- AgCuHgSnTe₄ [I4̄, #82]: HSE06 calculated band gap 0.28 eV
- chalcopyrite AgAlSe₂: DD-RSH-CAM with spin-orbit coupling calculated band gap 2.88 eV [lab value: band gap 2.55 eV (chalcopyrite)]
- Ge₂O₄₈OsSi₂₁ [P1, #1]: r²SCAN calculated band gap 1.50 eV
- ordered CuBSe₁.₅S₀.₅ [C2, #5]: DD-r²SCANH with spin-orbit coupling calculated band gap 2.36 eV